compound  system  method  remark  mean distance from C to 3 Si neighbours (for the defect's C, 64-site cell, one k-point) [Å]
silicon (Si)  complex formed by chromium in an interstitial position and a substitutional carbon dopant, charge state 0, Cs symmetry  HSE06 at r2SCAN's lattice  further local modes may be missing  1.937